{"compound": "BiSb3Se3Te3", "space_group": "Cm", "method": "HSEsol", "remark": "doubtful: it includes the strain energy of another functional's geometry", "ΔE_mix vs. C2/m Sb4Se3Te3 and C2/m Bi4Se3Te3 [meV atom⁻¹]": -0.729}